DFT results

r2SCAN+D3(BJ) gives triclinic HgGaF4 (mercury gallium fluoride) (space group P-1, #2) a lowest optical phonon frequency at Γ (imaginary shown as negative) of 32.89 cm⁻¹.
PBEsol predicts that rhombohedral CdZn4S3Te2 (space group R3m, #160) (pressure: 4 GPa) has a V/N of 22 Å3/atom.
MS-B86bl predicts that rhombohedral B5PAsSb3 (space group R3m, #160) ((10-10) in-plane biaxial strain of +0.75%) has a calculated lowest direct band-gap energy E_dir of 1.298 eV.
GW (G0W0 from r2SCAN) gives cubic ZrRu2Si (zirconium ruthenium silicide) (space group Fm-3m, #225) (-3% strain applied along the [001] axis) a calculated lowest direct band-gap energy E_dir of 0.668 eV.
HSE06 predicts that BaSrAg2Ga6 (space group Amm2) has a V/N of 23 Å3/atom.
vdW-DF3-opt2 predicts that orthorhombic Cu2CdSiSe2Te2 (space group Fmm2, #42) has a V/N of 25 Å3/atom.
vdW-DF-cx gives trigonal Ti2SSe3 (space group P-3m1, #164) (remark: without LO-TO splitting) a highest optical phonon frequency at Γ of 359 cm⁻¹.
r2SCAN+SOC gives trigonal Pd4Te3Se5 (space group P3m1, #156) a DOS within ~0.4 eV of E_F of 0.416 states/eV per atom and a mixing energy relative to PdTe2 and PdSe2 in the P-3m1 structure of 2.121 meV atom⁻¹.
r2SCAN+SOC predicts that trigonal Ge2Si3C3 (space group P3m1, #156) ([11-20]–[1-100] shear strain: +3%) has a DOS within ~0.2 eV of E_F of 0.211 states/eV per atom, an elastic strain energy of 4.129 meV atom⁻¹ and a stress in shear of 3.419 GPa.
SevenNet-l3i5+D3(BJ) (machine-learned potential) predicts that monoclinic In2Si2TeS5 (space group Cm, #8) has an E_f of -0.6 eV/atom.
HSEsol predicts that Sc4HfTiIr6 (space group C2/m) (+0.5% biaxial strain in the (100) plane) has a V/N of 16 Å3/atom.
r2SCAN gives LaPdAs2 (space group R-3m) (remark: doubtful: it relaxed to a cell whose proportions differ from the given one's by over 8%) a V/N of 22 Å3/atom.
As measured, Ag2GeTe3 (phase not stated) has a band gap of 0.25 eV (thermal gap, transport). HSE06 predicts that orthorhombic Ag2GeTe3 (space group Cmc2_1, #36) has a calculated E_gap of 0.7 eV.
AM05 gives rhombohedral Ag2Ni3Sn2 intermetallic (space group R-3m, #166) an E_f of -0.1 eV/atom.
HSE06 gives trigonal GaAu2Cu9 intermetallic (space group P-3m1, #164) a V/N of 13 Å3/atom.
PBEsol+D3(BJ) gives monoclinic F (space group C2/m, #12) (pressure: 3 GPa) a V/N of 12 Å3/atom.
HSEsol predicts that trigonal Pt5Se6Te4 (space group P3m1, #156) has a calculated E_gap of 0.0 eV.
r2SCAN+D3(BJ) gives tetragonal Mg2CdZnSe4 (magnesium cadmium zinc selenide) (space group P-4m2, #115) a calculated lowest direct band-gap energy E_dir of 2.199 eV.
HSE06 predicts that trigonal Cu3Ir4Pb2 intermetallic (space group P-3m1, #164) has an E_f of 0.3 eV/atom.
PBEsol predicts that Zn5Sn3Se8 (space group R-3m) has a V/N of 21 Å3/atom.
PBEsol predicts that monoclinic Rh4As4Se3S (space group Cm, #8) has a transverse elastic wave velocity in the polycrystal of 3.157 km/s and a θ_D^el of 403.0 K.
PBEsol gives orthorhombic Al2S2Se (space group Imm2, #44) (remark: doubtful) a direction-averaged optical dielectric constant of 5.543 and an orientationally averaged refractive index in the long-wavelength limit of 2.354.
PET-OMAD-S (machine-learned potential) gives tetragonal SiSe2 (space group I-42d, #122) an isotropic shear modulus μ (Hill approximation) of 15.01 GPa, a Hill-averaged Young's modulus of 36.30 GPa, an elastic stiffness c11 of 40.26 GPa, an elastic stiffness c12 of -2.00 GPa, an elastic stiffness c13 of 22.19 GPa and an elastic stiffness c33 of 42.19 GPa.
HSE06 predicts that trigonal MgCd3Te4 (magnesium cadmium telluride) (space group P3m1, #156) has a calculated E_gap of 1.8 eV.